DFT results

orthorhombic ZnRuMg₂ (Imm2) by r²SCAN → nearest-neighbour Ru–Zn distance 2.60 Å, nearest-neighbour Mg–Ru distance 2.72 Å, nearest-neighbour Mg–Zn distance 2.72 Å
tetragonal Ru₂MgY₃ (P4/mmm) by r²SCAN (remark: metallic, and in good metals electrons carry most of the heat) → B/G ratio 1.99, longitudinal elastic wave velocity (v_l) 4.34 km/s, v_t 2.38 km/s, average speed of sound 2.66 km/s, T_D 280 K, minimum phonon thermal conductivity 0.63 W/mK
monoclinic Rh₃CoZr₄ (Pm) by r²SCAN → mean Bader effective charge Q_B of Zr 1.53 e, mean Bader effective charge Q_B of Co -1.22 e, mean Bader effective charge Q_B of Rh -1.63 e
CrNi9Ga2 (P4/mmm) by r²SCAN → magnetisation μ_0M 0.15 T, spin polarization P at the Fermi energy -54 %